Simulation summary

| Compound | Symmetry | Case | experiment | Method | Remark | Heat of formation [eV atom⁻¹] |
|---|---|---|---|---|---|---|
| TiNbTaHfO8 | Cmm2, #35 | - | - | SevenNet-l3i5 (machine-learned potential) | - | -2.9 |
| 3R-niobium disulphide | R3m, #160 | - | NbS2 (phase not stated): formation enthalpy -356 kJ/mol (298.15 K) | optB88-vdW | - | -1.3 |
| CeAg2As2 | P-3m1, #164 | - | - | GGA-PBE | - | -0.6 |
| Pd2NiCo3Fe3 | P31m, #157 | - | - | PET-OMat-S (machine-learned potential) | - | 0.1 |
| BiAg4Li8Sb3 | P-43m, #215 | - | - | MACE-MPA-0 (machine-learned potential) | - | -0.4 |
| Y2GaScN4 | Pm, #6 | - | - | r2SCAN+D3(BJ) | doubtful: it includes the strain energy of another functional's geometry | -1.5 |
| NbTi2Hf2C2N3 | Imm2, #44 | - | - | LDA | doubtful: it includes the strain energy of another functional's geometry | -1.8 |
| pyrite-type silicon diphosphide | - | - | - | PET-OMat-S (machine-learned potential) | - | -0.1 |
| HfZrO4 | I41/a | - | - | MACE-MPA-0+D3(BJ) (machine-learned potential) | - | -3.7 |
| HfZrS4 | C2/m | - | - | PET-OMat-S+D3(BJ) (machine-learned potential) | - | -1.7 |
| CdMg2Cl6 | P-31m, #162 | - | - | r2SCAN+rVV10 | - | -1.9 |
| GeO2 (germania) | P1, #1 | - | GeO2 (phase not stated): formation enthalpy -580 kJ/mol (298 K) | MACE-MPA-0 (machine-learned potential) | - | -1.8 |
| BaCaAl2Ga6 | C222 | - | - | MACE-MPA-0 (machine-learned potential) | - | -0.4 |
| TaNb2CN2 | Immm | - | - | rev-vdW-DF2 | doubtful: it includes the strain energy of another functional's geometry | -1.1 |
| Ag2ScNaAs2 | P-62m, #189 | - | - | LDA | doubtful: it includes the strain energy of another functional's geometry | -0.5 |
| GaMg2CuS4 | I-42m, #121 | - | - | SevenNet-0 (machine-learned potential) | - | -1.0 |
| InSbSeTe2 | R3m, #160 | sheet, 1 layer | - | rev-vdW-DF2 | - | -0.2 |
| Sn2Cu5Ag | Pmm2, #25 | - | - | PET-OMat-S (machine-learned potential) | - | 0.0 |
| In2GaAlO6 | Cm | - | - | r²SCAN | doubtful: it includes the strain energy of another functional's geometry | -2.2 |
| AlAgLi2 | F-43m, #216 | - | - | PBE+D4 | doubtful: it includes the strain energy of another functional's geometry | -0.2 |
| Al2BaTe4 | I422, #97 | - | - | GGA-PBEsol | - | -0.8 |
| rock-salt TiN | Fm-3m | - | formation enthalpy -338 kJ/mol (rock-salt (B1), 293 K) | GGA-PBE | doubtful: it includes the strain energy of another functional's geometry | -1.7 |
| Ta2NbGe6 | C222 | - | - | GGA-PBE | doubtful: it includes the strain energy of another functional's geometry | -0.2 |
| PdPtTe4 | P2_1/c, #14 | - | - | GGA-PBEsol | doubtful | -0.3 |
| SnCuO2 | P4mm, #99 | sheet, 1 layer | - | LDA | - | -0.9 |
| Na2CdSnS4 | I-42m | - | - | r²SCAN | doubtful: it includes the strain energy of another functional's geometry | -0.9 |
| Re2CaBaH18 | P-3m1, #164 | - | - | PET-OMAD-S (machine-learned potential) | - | -0.3 |
| SnZr2PbO8 | Cmm2, #35 | - | - | SevenNet-0+D3(BJ) (machine-learned potential) | - | -2.3 |
| PbSb2O6 | P-31m | - | - | SevenNet-l3i5 (machine-learned potential) | - | -1.4 |
| ReSTe | F-43m, #216 | - | - | RPBE | doubtful: it includes the strain energy of another functional's geometry | -0.3 |
| TaPO5 | P4/nmm, #129 | - | - | LAK | - | -2.9 |
| Al3Ir | Pm-3m, #221 | - | - | GGA-PBEsol | - | -0.5 |